{"compound": "2H-AlN", "system": "substitutional zinc impurity at the aluminum site next to a hydrogen interstitial defect (Zn_Al–H_i), charge +1, spin 1/2, about Cs symmetry, nucleus: N with 3 Al at 1.86 to 1.90 Å and 1 Zn at 1.89 Å, 3.35 Å from the atom with the most spin, mean of 2 alike", "method": "r²SCAN on HSE06 geometries", "remark": "in a test radical the isotropic part was over 25% off the all-electron value", "isotropic ¹⁴N hyperfine coupling a [MHz]": 5.65, "axial ¹⁴N hyperfine coupling b (A∥ = a + 2b) [MHz]": 6.04}